cubic GaAs, Cu incorporated on the Ga sublattice neighboring B incorporated on the Ga sublattice (CuGa–BGa), charge -2, Cs symmetry, local vibrational mode: the highest of 3
functional: PBEsol at r²SCAN's lattice
harmonic vibrational frequency (64-site supercell, single k-point): 531 cm⁻¹

amorphous HfO2 between Pt(111) electrodes, Hf atom (bonded to 5 O at 2.03 to 2.12 Å and 2 Pt at 2.95 to 3.15 Å; 4.2 Å from the defect's centre; 2.7 Å into the amorphous HfO2 from the electrode's outer plane) at H on O's site (1.9 Å into the amorphous HfO2 from the electrode's outer plane) in a stack
functional: LAK ΔSCF on r²SCAN geometries
remark: atoms' shifts narrowly missed their lab check; one small model of the interface; the stack has a lower, rebuilt form; includes a wider rearrangement of the stack; atoms move off their sites; the shift's zero is unsure by a few tenths of an eV; the frozen core made Hf's shifts 21% too large in test molecules
Hf 4f XPS peak shift toward higher binding energy relative to the mean line of defect-free a-HfO₂ at 3–5.5 Å from the metal: -0.38 eV

(101)-oriented alpha-cristobalite SiO₂ with 4.9 Q3 Si-OH surface sites per nm², band of the O-H stretch of OH bonded to Si (one mode per cell) at the reacting site after the step O-SiMe3* + BCl3 → O-BCl2* + SiMe3Cl (earlier: SiMe3(NMe2) binds at O-H and loses NMe2 as HNMe2), simulation cell of 1.6 nm²
functional: rev-vdW-DF2
remark: the product may have lower forms
average length of the bonds undergoing the stretching vibration: 0.973 Å

Ga on As's site near the interface of Al2O3 on cation-terminated In0.5Ga0.5As(001), 5.0 Å into the In0.5Ga0.5As from interface 1, the upper cation-terminated (001) face of In0.5Ga0.5As against Al2O3, at a site bonded to 2 Ga + 2 In, Fermi level at the VBM of In0.5Ga0.5As, against α-Ga and grey As
functional: HISS
remark: one site in one model; a hybrid's energy for a metal is a doubtful reference; not checked against measurements
E_f (q = 0): 2.43 eV
E_f (q = -1): 2.94 eV
E_f (q = -2): 3.85 eV

MgZnO₂, Pmc2₁ phase, with 3.12% of O replaced by H (1.3 × 10^21 cm^-3), ordered alloy, periodic array of neutral dopants, site beside 2 Mg and 2 Zn, at the undoped r2SCAN lattice, site symmetry m, no spin-orbit coupling
functional: LAK on r²SCAN geometries
remark: not checked against measurements; another form is close in energy, and other methods may prefer it
number of delocalised electrons contributed per dopant: 1

pristine (0001) facet of α-phase Al₂O₃, C atom (in C2H6N; bonded to 3 H and N; one of 2 alike) of reacted Ta(NMe2)5 (split into C8H24N4Ta (on Al and O) and C2H6N (on Al)), adsorbed at a surface density of 0.73 × 10¹⁴ per cm²
functional: HSE06 ΔSCF on r²SCAN+rVV10 geometries
remark: not checked against measurements; other products may be lower
core-level C 1s binding-energy shift relative to C bonded to 3 H and N in gaseous Ta(NMe2)5: -0.71 eV

sinoite (Si₂N₂O), P hopping between interstitial positions, path: the lowest for long-range travel along one line, charge +1
functional: GGA-PBEsol
remark: not checked against measurements
ΔP_min, lowest principal value of the transition-state elastic dipole tensor less the orientational average of the ground-state one (P > 0 for expansion): -6.0 eV
middle eigenvalue of ΔP = P_saddle − ⟨P_ground state⟩, with ⟨ ⟩ the average over orientations (positive for lattice expansion): 0.7 eV
maximum eigenvalue of the elastic dipole difference P_saddle − ⟨P_gs⟩, with ⟨ ⟩ the average over orientations (positive = expansive): 6.1 eV

amorphous In-Ga-Zn-O (In:Ga:Zn = 1:1:2), Ga atom (bonded to 4 O; 2.84 Å from the defect) at an O vacancy with one H 4.3 Å away (charge -1; as H on metal; the missing O was bonded to 2 In and 2 Zn; the metals nearest to the vacant site are In at 1.7 Å, Zn at 1.9 Å, Zn at 2.0 Å, Zn at 2.6 Å and Zn at 3.3 Å)
functional: HSE06 on r²SCAN geometries
remark: such values missed their lab check; a learned potential made the glass; it may ionize in a larger cell; metals trap two of the electrons, and in HSE06 such forms are almost never as stable as charge +1; includes a lasting rearrangement of the glass
NQCC C_Q for Ga-71: -22.1 MHz